DFT results

vdW-DF-cx predicts that P substituting for O in Li3SrNb4O12 (Im-3) (1 in 24) (remark: doubtful: it includes the strain energy of another functional's geometry) has a substitution energy of 6.7 eV. HSE06 hybrid DFT predicts that the (100) surface of RuB (Immm) (8.7 Å film) has a theoretical band gap of 0.0 eV.